Simulation summary

Fe8Co2Ga (C2/m) | r²SCAN+DMFT at 600 K with a fixed double counting | visible light transmittance of a 10 nm metal film (DMFT) 20 % | band gap in the paramagnetic state (DMFT optics) 0.0 eV | ratio of DMFT to DFT optical spectral weight up to 0.5 eV 70 % | DMFT absorption coefficient at 5000 nm 32.2 per μm | reflectance at a wavelength of 5000 nm from dynamical mean-field theory 86 % | α_sol (flat surface, DMFT) 32.1 %
Zr2TaC3 (C2/m) | r²SCAN with the coupling to phonons | r2SCAN Sommerfeld coefficient 4.74 mJ/(mol K²)
InGeTe (R-3m) | r²SCAN+rVV10 | cutoff MFP giving half of the total lattice thermal conductivity at room temperature by the BTE with the r2SCAN meta-GGA 85.0 nm | 4ph scattering rate Γ_4ph normalised by the total rate for heat-carrying modes at room temperature (BTE with r2SCAN force constants) 17.4 %
LiLu4Ge4 (101) surface (Pnma) | r2SCAN meta-GGA | work function Φ 3.67 eV
Li4Ni(PO4)2 (P21/c) | r²SCAN+U | ρ 2.86 g/cm^3 | E_compound − E_competing phases 36 meV per atom
CsGdSe4 (P4/nbm) | r²SCAN+rVV10 | ρ 5.68 g/cm^3 | E_compound − E_competing phases -16 meV per atom | crystal binding energy relative to isolated atoms 4.02 eV atom⁻¹
LiNbO3-type FeInO3 (R3c), temperature: 300 | r2SCAN meta-GGA (remark: without scattering by spins) | lattice thermal conductivity along the most conductive direction at room temperature (BTE, r2SCAN) 11.00 W m-1 K-1 | direction-averaged phonon thermal conductivity of the isotopically pure crystal at room temperature from the Boltzmann transport equation with r2SCAN 10.92 W m-1 K-1 | r2SCAN-BTE κl ∥ a at room temperature 11.00 W m-1 K-1 | b-axis lattice thermal conductivity at room temperature from the Boltzmann transport equation with r2SCAN 11.00 W m-1 K-1 | κL,c(300 K) from DFT (r2SCAN) + phonon BTE 10.73 W m-1 K-1
Pd14GaSn (P4/mmm) | r2SCAN meta-GGA | enthalpy of formation -0.25 eV atom⁻¹
C8N2F4 (C2), (110) surface | r²SCAN+rVV10 | surface energy σ 0.17 J/m²
La2NiTiO6 (R-3) | r²SCAN+U | ρ 6.59 g/cm^3 | E_compound − E_competing phases 7 meV per atom
Hf2Pt3Zn (P4mm) | r2SCAN meta-GGA | compression modulus 184 GPa
CdSiP2 (I-42d) | r2SCAN meta-GGA | lattice thermal conductivity along the most conductive direction at room temperature (BTE, r2SCAN) 13.09 W m-1 K-1
BeCdSn2P4 (I-4) | r2SCAN meta-GGA | electron-phonon coupling strength calculated with r2SCAN at a hole concentration of 0.05 per atom 0.235 | logarithmic average phonon frequency ω_log at 0.05 holes per atom in r2SCAN 19.6 meV | r2SCAN-based critical temperature for superconductivity in anisotropic theory under p-type doping of 0.05 holes per atom 0.0 K | superconducting Tc at 0.05 holes/atom (r2SCAN) 0.0 K
BaSr2Y2Cu2PtO10 (Cm) | r²SCAN+U | highest Γ-point phonon frequency without LO–TO splitting 652 cm^-1 | ratio of strongest-line to total infrared intensity (I_max/I_tot) 12 % | band strength A of the most intense infrared absorption 1379 km/mol per formula unit | total IR intensity per unit volume 44.53 km/mol per Å³
InSn4Bi (112) surface (C2/m) | r2SCAN meta-GGA (remark: perhaps lowered by a distortion) | surface energy σ 0.24 J/m²
Ba2MnTe3 (Pnma) | r2SCAN meta-GGA | ρ 5.30 g/cm^3 | E_compound − E_competing phases -8 meV per atom | crystal binding energy relative to isolated atoms 3.98 eV atom⁻¹